DFT results

1. OH on Se's site in free-standing monolayer SnSe (puckered): rev-vdW-DF2 (remark: a carrier spreads over the cell; not checked against measurements) formation energy when neutral (from O2 gas, H2 gas and solid Se) -0.97 eV
2. an O vacancy holding one H in amorphous In-Nb oxide (In:Nb = 5:1): HISS (remark: a learned potential made the glass; not checked against measurements; leaves out levels buried in the valence band; some of its traps are shallow in r2SCAN, and may ionise in a larger cell) standard deviation over sites of the filled Kohn-Sham defect level (charge -1) 0.55 eV
3. alpha-quartz SiO2, nitrogen-fluorine pair (N_O–F_i), spin-polarized, total moment 1 μB at charge state +1 and 0 μB at charge state 0: HISS (remark: such values missed their lab check) emission width at 0 K (electron capture at charge +1) 0.79 eV
4. pristine Nb(110), ordered monolayer of the carboxylic acid C5H10O2 (R-COOH → RCOO* + ½ H2, R = butyl): r²SCAN+rVV10 on rev-vdW-DF2 geometries (remark: this kind of calculation missed its lab check; at one density or more, a carboxylate has bent over, and binds through its carbon too) packing density with the lowest energy per molecule (out of 3.72, 4.34 and 5.21) 3.72 molecules/nm²
5. zinc-blende CdTe (space group F-43m), Ni on Cd's site, net spin 2 μB at charge 0 and 1 μB at charge -1: hybrid DFT (HSE06) (remark: such values missed their lab check) relaxation energy (charge 0, from the geometry of charge -1) 0.17 eV, Huang Rhys factor (charge 0, from the geometry of charge -1) 16, effective phonon energy (charge 0, along the 0/-1 configuration coordinate) 9 meV, relaxation energy (charge -1, from the geometry of charge 0) 0.16 eV, Huang Rhys factor (charge -1, from the geometry of charge 0) 15, effective phonon energy (charge -1, along the 0/-1 configuration coordinate) 9 meV
6. Ru (space group P63/mmc), C-N pair (interstitial C and interstitial N), 96-site supercell: RPBE on rescaled r²SCAN geometries (remark: not checked against measurements; may not be converged with the k-mesh) binding energy (of the most stable configuration found, positive if they attract) 0.035 eV
7. the reaction BH3* → BH2* + H* on Ir(111) precovered with 1.9 acac per nm², 1.61 nm² cell, acac: acetylacetonate: optB88-vdW//rev-vdW-DF2 (remark: not checked against measurements) reaction energy (each species adsorbed separately) 0.01 eV
8. monoclinic HfO2 (space group P21/c), N on O's site next to N on O's site, on the O site with 4 Hf neighbours at a mean 2.20 Å and the O site with 4 Hf neighbours at a mean 2.20 Å, net spin 0 μB at charge 0 and 1 μB at charge -1, in a metastable form at charge 0: r²SCAN + one-dimensional multiphonon theory with HSE06 coupling (remark: one charge is never the lowest (negative U); a lower electronic state was found; the carrier changes its orbital on the way; from an extrapolated curve; other routes probably dominate; such values missed their lab check badly, and real capture can be far faster) direct multiphonon capture cross-section at 300 K (electron capture at charge 0) 4.4e-19 cm²
9. unmodified RuO2 (110) surface, ordered monolayer of the carboxylic acid C7H6O2 (R-COOH → RCOO* + H*, R = phenyl, H* on a surface anion), grafting density 3.4 molecules/nm², 2 per simulation cell: BEEF-vdW on rev-vdW-DF2 geometries (remark: not checked against measurements; r2SCAN+rVV10's magnetism here may be an artefact; without spin, though the layer may be magnetic) reaction energy per molecule (from the uncoated surface and the gas, negative if favourable) -2.12 eV
10. gas-phase abstraction Rh(EtCp)(cod) + H → Rh(cyclo[C(CHCH3)CHCHCHCH])(cod) + H2, cod: 1,5-cyclooctadiene: PW6B95-D3(BJ)//ωB97X-D3(BJ) (remark: the same calculation in ωB97M-V missed its lab check on activation energies) activation enthalpy at 298 K (from separated reactants, doublet path) 5.0 kJ/mol
11. α-Al2O3 (space group R-3c), arsenic dopant on an oxygen site (AsO): hybrid DFT (HSE06) distance from the As atom to its nearest neighbour, O (charge +4) 1.75 Å, displacement of the As atom from the lattice site (charge +4) 1.17 Å
12. reaction 2 Ni(iPr-dad)2(g) + 5 Al(CH3)2Cl(g) → Ni2Al3(s) + 3/2 AlCl3(g) + 1/2 AlCl(g) + 17 C2H2(g) + 8 HCN(g) + 26 H2(g), iPr-dad: 1,4-diisopropyl-1,4-diazabutadiene: ωB97M-V with measured sublimation enthalpies and rev-vdW-DF2's formation energy of the solid (remark: this method missed its lab check) reaction enthalpy at 298 K 54.31 eV